With r2SCAN, we obtain for stannite Cu2ZnSiS4 (I-42m) (at 300 K) a single-grain lattice thermal conductivity κ_l (a axis, 100 nm grain) of 3.2 W/(m K), a phonon thermal conductivity in the b direction inside one 100 nm grain of 3.2 W/(m K) and a lattice contribution to the thermal conductivity along c within one grain of size 100 nm of 2.7 W/(m K).
Calculations on Cs2GeS4 (C2/m) (at T = 300 K) with r²SCAN+rVV10 yield a single-grain lattice thermal conductivity κ_l (a axis, 100 nm grain) of 0.59 W/(m K), a phonon thermal conductivity in the b direction inside one 100 nm grain of 0.64 W/(m K) and a lattice contribution to the thermal conductivity along c within one grain of size 100 nm of 0.48 W/(m K).
With r²SCAN+U, we obtain for CaLaFeTiO6 (Pc) (at T = 600 K) a single-grain lattice thermal conductivity κ_l (a axis, 100 nm grain) of 2.1 W/(m K), a phonon thermal conductivity in the b direction inside one 100 nm grain of 1.9 W/(m K) and a lattice contribution to the thermal conductivity along c within one grain of size 100 nm of 2.0 W/(m K).
Calculations on BiNiIn2O6 (R3) (at T = 300 K) with r²SCAN+U (remark: metallic, and in good metals electrons carry most of the heat; the lattice part leaves out scattering by electrons, so may be too high) yield a single-grain lattice thermal conductivity κ_l (a axis, 100 nm grain) of 2.5 W/(m K), a phonon thermal conductivity in the b direction inside one 100 nm grain of 2.5 W/(m K) and a lattice contribution to the thermal conductivity along c within one grain of size 100 nm of 2.3 W/(m K).
Calculations on dysprosium oxysulfate (C2/c) (at T = 600 K) with r2SCAN yield a single-grain lattice thermal conductivity κ_l (a axis, 100 nm grain) of 1.3 W/(m K), a phonon thermal conductivity in the b direction inside one 100 nm grain of 2.6 W/(m K) and a lattice contribution to the thermal conductivity along c within one grain of size 100 nm of 2.4 W/(m K).
Calculations on BaCaZnAs2 (Cmc21) (at T = 300 K) with r²SCAN+rVV10 yield a single-grain lattice thermal conductivity κ_l (a axis, 100 nm grain) of 2.2 W/(m K), a phonon thermal conductivity in the b direction inside one 100 nm grain of 1.2 W/(m K) and a lattice contribution to the thermal conductivity along c within one grain of size 100 nm of 1.5 W/(m K).
With r²SCAN+rVV10, we obtain for AlSiAsS (P3m1) (at T = 600 K) a single-grain lattice thermal conductivity κ_l (a axis, 100 nm grain) of 11 W/(m K), a phonon thermal conductivity in the b direction inside one 100 nm grain of 11 W/(m K) and a lattice contribution to the thermal conductivity along c within one grain of size 100 nm of 0.70 W/(m K).
Calculations on AgBiOF2 (Cmcm) (at T = 300 K) with r2SCAN yield a single-grain lattice thermal conductivity κ_l (a axis, 100 nm grain) of 2.1 W/(m K), a phonon thermal conductivity in the b direction inside one 100 nm grain of 0.96 W/(m K) and a lattice contribution to the thermal conductivity along c within one grain of size 100 nm of 1.9 W/(m K).
Calculations on AgMgRhF6 (P-31c) (at T = 300 K) with r2SCAN yield a single-grain lattice thermal conductivity κ_l (a axis, 100 nm grain) of 2.3 W/(m K), a phonon thermal conductivity in the b direction inside one 100 nm grain of 2.3 W/(m K) and a lattice contribution to the thermal conductivity along c within one grain of size 100 nm of 0.95 W/(m K).
Calculations on Zn2SnS4 (I-42m) (at T = 600 K) with r2SCAN yield a single-grain lattice thermal conductivity κ_l (a axis, 100 nm grain) of 2.2 W/(m K), a phonon thermal conductivity in the b direction inside one 100 nm grain of 2.2 W/(m K) and a lattice contribution to the thermal conductivity along c within one grain of size 100 nm of 3.4 W/(m K).
Calculations on TiVF6 (R-3) (at T = 600 K) with r²SCAN+U yield a single-grain lattice thermal conductivity κ_l (a axis, 100 nm grain) of 2.7 W/(m K), a phonon thermal conductivity in the b direction inside one 100 nm grain of 2.7 W/(m K) and a lattice contribution to the thermal conductivity along c within one grain of size 100 nm of 3.5 W/(m K).
With r²SCAN+rVV10, we obtain for Ba5SeS4 (Immm) (at T = 600 K) a single-grain lattice thermal conductivity κ_l (a axis, 100 nm grain) of 1.8 W/(m K), a phonon thermal conductivity in the b direction inside one 100 nm grain of 1.7 W/(m K) and a lattice contribution to the thermal conductivity along c within one grain of size 100 nm of 1.5 W/(m K).